DFT results

We ran RPBE//rev-vdW-DF2 on the reaction SiH3CH3* → CH3* + SiH3* on Si-terminated CoSi2(111) precovered with 4.0 (Cp) per nm² (slab area 1.49 × 10⁻¹⁴ cm² per cell) (remark: the layer has a lower arrangement that the search missed; the barrier may be too high, as the path starts above the reactants' lowest state; a structure isn't fully relaxed; the barrier may be too low, as DFT didn't follow the whole path; the reactant is unbound in this method, so this means little) and found that its forward activation barrier from the adsorbed reactant is 3.07 eV. When a Ga atom (bonded to 5 O; to 6 O without the defect; 3.60 Å from the defect) at interstitial H (charge -1; as H on metal; nearest metals In at 1.7 Å, In at 2.3 Å, Ga at 3.0 Å, In at 3.1 Å and Ga at 3.1 Å) in In-Ga-O in the amorphous phase (In:Ga at. ratio 1:2) is calculated with DFT-r2SCAN (remark: not checked against measurements; a learned potential made the glass; usually not the lowest form at this charge; without the cell's charged background, about 0.2 eV higher per unit of positive charge; with the core hole its sign may differ), the initial-state chemical shift of the Ga 1s binding energy from its mean in the defect-free film is -0.16 eV and the change in the atom's initial-state Ga 1s binding energy on introducing the defect is -0.11 eV. We ran DFT-HSE06 on Si on Ga's site with added H near the interface of amorphous Al2O3 on β-Ga2O3(-201) (depth 2.3 Å in β-Ga2O3 (from interface 1)) (remark: one site in one model; its depth differs with its charge) and found that its net spin polarization N↑ − N↓ in charge state +2 is 0.00 Bohr magnetons. We ran RPBE//rev-vdW-DF2 on the reaction Al(CH3)3* → Al(CH3)2* + CH3* on Al/Ni-terminated NiAl(110) precovered with 2.1 PF3 per nm² (0.94 nm² cell) and found that its apparent activation barrier, referenced to the gas-phase reactant is 0.62 eV and its transition-state energy relative to that on the clean surface, both referenced to the gas phase is 0.38 eV. When antipolar Pbca-HfO2 with 6.25% of the host cations replaced by magnesium and 3.12% of the oxygen sites left vacant to compensate (lattice-matched to the polar phase's (111) plane under +2% biaxial strain, own minimum-energy orientation, cation disorder from a single Hf30Mg2O62 SQS) is calculated with DFT (LDA) (remark: not checked against measurements), the minimum pseudocubic lattice parameter is 5.023 Å, the intermediate pseudocubic lattice parameter is 5.038 Å and the longest pseudocubic lattice constant is 5.202 Å. We ran TASK on O-vacancy defect near the interface between Al2SiO5 and GaN(0001) (3.0 Å on the Al2SiO5 side of interface 1 (Ga-face GaN(0001)/a-Al2SiO5), 1 Al + 1 Si coordinated site) (remark: one site in one model; includes a wider rearrangement of the stack; not converged with the cell's size; a lower structure may be missing; the same calculation in HSE06 missed its lab check) and found that its trap energy ET − EV for the +2/0 transition, with respect to the GaN valence band is 1.86 eV. When Ni on Pt's site beside a vacancy of Se in free-standing monolayer 1T-PtSe2 is calculated with rev-vdW-DF2 (remark: such values missed their lab check), the charge-state transition level (+/0) referenced to the VBM is -0.01 eV, the charge-state transition level (+/0) under the CBM is 1.31 eV, the defect level ε(+1/0) with respect to the vacuum level is -5.87 eV, the charge-state transition level (0/−) referenced to the VBM is 1.16 eV, the charge-state transition level (0/−) under the CBM is 0.14 eV and the defect level ε(0/-1) with respect to the vacuum level is -4.70 eV. We ran r2SCAN-D4//ωB97X-D3(BJ) on the gas-phase dissociative electron attachment e⁻ + AsH(NEt2)2 → As(NEt2)2 + H⁻ (remark: not checked against measurements) and found that its thermodynamic threshold (T = 0 K) is 2.02 eV. When a single Pt adatom on Al(110) is calculated with r2SCAN+rVV10 (remark: the adatom is metastable, as it's lower once it enters or rearranges the surface), the d_min(adatom–Al) at the lowest-energy adsorption site is 2.38 Å, the vertical distance above the outermost atom of the clean surface, at the minimum-energy site is 0.84 Å, the Bader charge at the preferred adsorption site is -2.92 e and the absolute value of the Hirshfeld-projected spin moment on the adatom, most stable site is 0.00 Bohr magnetons. We ran HISS on O_i near the a-HfO2/a-SiO2 interface (on the a-HfO2 side, 6.0 Å from interface 1, bonds: 2 O at charge +2, 3 Hf at charge -2) (remark: one site in one model; the same calculation in HSE06 missed its lab check) and found that its +2/+1 trap level above the valence band edge of amorphous HfO2 is 1.77 eV and its +1/0 trap level above the valence band edge of amorphous HfO2 is 1.88 eV. We ran r2SCAN+rVV10 on Br (one atom) on suspended Stone-Wales-defective graphene (at the saddle point for passage through the sheet) (remark: bonds of the sheet break open) and found that its ω_max of the guest (harmonic, fixed sheet) is 340 cm-1 and its harmonic frequency of the adsorbate's 2nd highest mode (frozen substrate) is 324 cm-1. We ran rev-vdW-DF2 on an ordered monolayer of the amine C10H6F17N (R-NH2 → RNH2*, R = 1H,1H,2H,2H-perfluorodecyl) on bare Rh(111) (2.68 molecules per nm², 1 per cell) (remark: this kind of calculation missed its lab check) and found that its adlayer thickness from the outermost atom of the uncoated surface to that of the adsorbates, disregarding hydrogen is 11.5 Å.